First-principles data

[DFT-r2SCAN] CoNi₆Sb [#123]: nearest neighbours (Co–Ni) = 2.47 Å, nearest neighbours (Ni–Ni) = 2.47 Å, nearest neighbours (Ni–Sb) = 2.55 Å
[r2SCAN+U] FeV₃O₈ [#2]: elastic constant (C11) = 242 GPa, elastic constant (C12) = 114 GPa, elastic constant (C13) = 119 GPa, elastic constant (C22) = 235 GPa, elastic constant (C23) = 137 GPa, elastic constant (C33) = 259 GPa
[DFT-r2SCAN] HfZrSnC [#186]: unscreened plasma energy of free electrons = 5.00 eV, least unscreened plasma energy over polarisations = 3.73 eV, lowest plasmon = 17.14 eV, sunlight absorbed by an opaque piece = 46 %, daylight through a 10 nm film = 27 %, width of hyperbolic range = 0.00 eV
[DFT-r2SCAN] Co₂Pd₉Pt [#123]: field gradient Vzz (Co) = -1.56 ×10²¹ V/m², field gradient's asymmetry (Co) = 0.00, quadrupole coupling size (Co) = 15.8 MHz, highest NQR line (Co) = 3.40 MHz
[DFT-r2SCAN] Ca₃Cu₈Ag [#160]: width of hyperbolic range = 0.00 eV, mean interband ε2 from 800 to 2500 nm = 41
[r2SCAN + spin-orbit coupling] BaLu₂Se₄ [#62]: valence spin splitting = 0.00 meV, valence spin splitting coefficient α = 0.00 eV Å, conduction spin splitting = 0.00 meV, conduction spin splitting coefficient α = 0.00 eV Å
[DFT-r2SCAN] MgInSn₂ [#123]: colour CIELAB (L*) = 93, colour CIELAB (a*) = 1, colour CIELAB (b*) = -1, colour CIELAB (C*) = 1
[DFT-r2SCAN] Ag₂Zn₇Ga₂ [#12]: bulk modulus = 80 GPa
[r2SCAN+rVV10] AgHgS [#12]: electron mass (at 10° from [10−1]) = 0.15 m_e, electron mass (along b) = 0.57 m_e, electron mass (at 5° from [101]) = 0.99 m_e
[r2SCAN + spin-orbit coupling] Fr2NaGaF6 [R-3m]: valence spin splitting = 0.00 meV, valence spin splitting coefficient α = 0.00 eV Å, conduction spin splitting = 0.00 meV, conduction spin splitting coefficient α = 0.00 eV Å
[DFT-r2SCAN] RbLa(SO₄)₂ [#13]: volume = 16.0 Å³/atom
[DFT-HSE06] Fe₂OsCl₈ [#1]: computed band gap = 1.23 eV
[r2SCAN+U+rVV10] Fr₂MoBr₆ [#225]: field gradient Vzz (Fr) = 3.14 ×10²¹ V/m², field gradient's asymmetry (Fr) = 0.00, field gradient Vzz (Mo) = 14.7 ×10²¹ V/m², field gradient's asymmetry (Mo) = 0.00, quadrupole coupling size (Mo) = 7.84 MHz, highest NQR line (Mo) = 2.35 MHz
[DFT-HSE06] BaGdZn₃GaO₇ [#186]: computed band gap = 3.88 eV
[DFT-r2SCAN] YRh₄Ga₆ [#187]: interband ε2 (0.5 eV) = 81, interband ε2 (0.75 eV) = 70, interband ε2 (1 eV) = 52, interband ε2 (1.25 eV) = 31, interband ε2 (1.5 eV) = 20, interband ε2 (2 eV) = 17
[DFT-r2SCAN] Nb₄Rh₅Ga [#47]: reflectance (450 nm) = 58 %, reflectance (550 nm) = 61 %, reflectance (633 nm) = 61 %, reflectance (650 nm) = 61 %